First-principles data

1. water-induced splitting of the Si–N linkage of Si(NH2)2(OH)-NHSiH3 (a molecular model of silicon nitride) in aqueous media, +3 explicit H2O, pure H2O, associative: LC-ωPBE-D3(BJ)/SMD//B3LYP-D4 (remark: this method missed its lab check; the change with temperature is unreliable; ωB97M-V's Si-N barriers are far below those from measured etch rates) log10(k_Eyring/s⁻¹) per bond at 80 °C in pure water 3.0, log10(k_Eyring/s⁻¹) per bond at 160 °C in pure water 3.5
2. aqueous-phase Si–H scission by OH⁻ in the Si(SiH3)3-H cluster model of Si, plus 3 explicit H2O, etchant conc. 1 M, proceeding associatively: DLPNO-CCSD(T)/CBS//B3LYP-D4 plus ωB97M-V/SMD solvation (remark: this method missed its lab check; the change with temperature is unreliable) log10 of the pseudo-first-order Eyring rate constant per bond in s⁻¹ at 80 °C and 1 mol/L etchant -1.6
3. H3PO4-assisted hydrolysis of the Si–N bond in the silicon nitride cluster model Si(NH2)2F-NHSiH3 in aqueous solution, plus 3 explicit H2O, etchant conc. 1 M, proceeding associatively: PBE0-D3(BJ)/SMD//B3LYP-D4 (remark: this method missed its lab check; the change with temperature is unreliable; probably overstates the barrier, as another protonated group would leave first; ωB97M-V's Si-N barriers are far below those from measured etch rates) log10 of the pseudo-first-order Eyring rate constant per bond in s⁻¹ at 80 °C and 1 mol/L etchant -1.2, log10 of the pseudo-first-order Eyring rate constant per bond in s⁻¹ at 160 °C and 1 mol/L etchant 1.4
4. the aqueous cleavage of the Al-Sb bond of Al(OH)2(H2O)-SbH2 (a cluster model of AlSb) by HF, 3 further explicit waters, etchant at 1 mol/L, a path on which the metal first binds the new group: r2SCAN-D4/SMD//B3LYP-D4 (remark: this method missed its lab check; the change with temperature is unreliable; the metal has fewer neighbors than in many solids, so may react far more easily than its film; the metal may hold too few waters; ωB97M-V's barriers on metals are below measured ones) log10 of the pseudo-first-order Eyring rate constant per bond in s⁻¹ at 80 °C and 1 mol/L etchant 7.2
5. acid-promoted hydrolysis of the Si–C linkage in Si(OH)3–CH2SiH3 (model compound for SiC or SiCO) with aqueous H3O⁺, with 3 extra water molecules treated explicitly, 1 mol L⁻¹ etchant, via a dissociative pathway: DLPNO-CCSD(T)/CBS//B3LYP-D4 plus ωB97M-V/SMD solvation (remark: this method missed its lab check; the change with temperature is unreliable; probably too high, as the hydronium must stay beside the bond) log10 of the pseudo-first-order Eyring rate constant per bond in s⁻¹ at 80 °C and 1 mol/L etchant -14.1, log10 of the pseudo-first-order Eyring rate constant per bond in s⁻¹ at 160 °C and 1 mol/L etchant -11.0
6. the aqueous cleavage of the Si-N bond of Si(NH2)3-NHSi(OH)3 (a cluster model of silicon nitride) by OH⁻, 3 further explicit waters, etchant at 1 mol/L, associative path: r2SCAN-D4/SMD//B3LYP-D4 (remark: this method missed its lab check; the change with temperature is unreliable; ωB97M-V's Si-N barriers are far below those from measured etch rates) log10 of the pseudo-first-order Eyring rate constant per bond in s⁻¹ at 80 °C and 1 mol/L etchant 5.3
7. aqueous reaction of HF with Si(OH)3–NHSi(OH)3 (a molecular model of silicon nitride) to cleave the Si–N linkage, plus 3 explicit H2O, etchant conc. 1 M, proceeding associatively: r2SCAN-D4/SMD//B3LYP-D4 (remark: this method missed its lab check; the change with temperature is unreliable; ωB97M-V's Si-N barriers are far below those from measured etch rates) log10 of the pseudo-first-order Eyring rate constant per bond in s⁻¹ at 80 °C and 1 mol/L etchant 6.0
8. aqueous-phase oxidation of SiH(SiH3)2-SiH3 (a model cluster for silicon) by HO2⁻ at the Si-Si bond, stepwise oxidation mechanism, 3 additional explicit waters, etchant concentration 1 mol/L: LC-ωPBE-D3(BJ)/SMD//B3LYP-D4 (remark: this method missed its lab check; the change with temperature is unreliable) log10 of the pseudo-first-order Eyring rate constant per bond in s⁻¹ at 80 °C and 1 mol/L etchant 2.2
9. aqueous Sn(OH)3-OSn(OH)3 + OH⁻ reaction (Sn–O cleavage, SnO2 cluster model), 1 further explicit water, etchant at 1 mol/L, hydrolysis: ωB97M-V/C-PCM//B3LYP-D4 (remark: this method missed its lab check; the change with temperature is unreliable; the metal has fewer neighbors than in many solids, so may react far more easily than its film; the metal may hold too few waters; with so few waters the separated reactants lie too high, so the etchant seems too reactive; ωB97M-V's barriers on metals are below measured ones; forms with a further bridge, which can be much lower, were left out) log10 of the pseudo-first-order Eyring rate constant per bond in s⁻¹ at 80 °C and 1 mol/L etchant 5.7
10. Ge(OH)3-H oxidation at the Ge-H bond (oxidant: AcOOH, solvent: water), stepwise oxidation mechanism, 3 additional explicit waters, etchant concentration 1 mol/L: r2SCAN-D4/SMD//B3LYP-D4 (remark: this method missed its lab check; the change with temperature is unreliable; B3LYP-D4 and ωB97M-V disagree, so the saddle may be misplaced; ωB97M-V's barriers for Ge and SiGe are far above those from measured etch rates) log10 of the pseudo-first-order Eyring rate constant per bond in s⁻¹ at 80 °C and 1 mol/L etchant 0.2
11. aqueous cleavage of the Si-O bond of Si(OSiH3)2(SiH3)-OSiH3 (a cluster model of silicon's native oxide) by F⁻, plus 3 explicit H2O, etchant conc. 1 M, proceeding associatively: r2SCAN-D4/SMD//B3LYP-D4 (remark: this method missed its lab check; the change with temperature is unreliable) log10 of the pseudo-first-order Eyring rate constant per bond in s⁻¹ at 80 °C and 1 mol/L etchant 1.5
12. hydrolysis of the Si–O bond in Si(OH)3-OHf(OH)3 (hafnium silicate cluster model) by water in aqueous solution, +3 explicit H2O, pure H2O, associative: ωB97M-V/C-PCM//B3LYP-D4 (remark: this method missed its lab check; the change with temperature is unreliable; the metal has fewer neighbors than in many solids, so may react far more easily than its film; the metal may hold too few waters; forms with a further bridge, which can be much lower, were left out) log10(k_Eyring/s⁻¹) per bond at 80 °C in pure water 0.8, log10(k_Eyring/s⁻¹) per bond at 160 °C in pure water 2.8
13. the aqueous cleavage of the Si-B bond of SiH2(OH)-BH3⁻ (a cluster model of boron-doped silicon) by water, 3 further explicit waters, in pure water, direct path with no adduct: DLPNO-CCSD(T)/CBS//B3LYP-D4 plus ωB97M-V/SMD solvation (remark: this method missed its lab check; the change with temperature is unreliable) log10(k_Eyring/s⁻¹) per bond at 80 °C in pure water -10.3, log10(k_Eyring/s⁻¹) per bond at 160 °C in pure water -7.5
14. HF attack on a Si(OSiH3)(OH)2-OSiH3 cluster representing SiO2 with Si–O bond rupture in aqueous medium, no further explicit waters, etchant at 1 mol/L, associative path: ωB97M-V/C-PCM//B3LYP-D4 (remark: this method missed its lab check; the change with temperature is unreliable) log10 of the pseudo-first-order Eyring rate constant per bond in s⁻¹ at 80 °C and 1 mol/L etchant -3.7
15. Si–N bond cleavage in the silicon oxynitride cluster model Si(OSiH3)(NH2)2-NHSiH3 by H3PO4 in aqueous solution, plus 3 explicit H2O, etchant conc. 1 M, proceeding associatively: PBE0-D3(BJ)/SMD//B3LYP-D4 (remark: this method missed its lab check; the change with temperature is unreliable; probably overstates the barrier, as another protonated group would leave first; ωB97M-V's Si-N barriers are far below those from measured etch rates) log10 of the pseudo-first-order Eyring rate constant per bond in s⁻¹ at 80 °C and 1 mol/L etchant 7.2, log10 of the pseudo-first-order Eyring rate constant per bond in s⁻¹ at 160 °C and 1 mol/L etchant 7.9
16. the aqueous cleavage of the Al-O bond of Al(OH)2(H2O)-OAl(OH)2(H2O) (a cluster model of Al2O3) by NH3, 3 further explicit waters, etchant at 1 mol/L, a path on which the metal first binds the new group: PBE0-D3(BJ)/SMD//B3LYP-D4 (remark: this method missed its lab check; the change with temperature is unreliable; the metal has fewer neighbors than in many solids, so may react far more easily than its film; the metal may hold too few waters; ωB97M-V's barriers on metals are below measured ones; forms with a further bridge, which can be much lower, were left out) log10 of the pseudo-first-order Eyring rate constant per bond in s⁻¹ at 80 °C and 1 mol/L etchant 4.8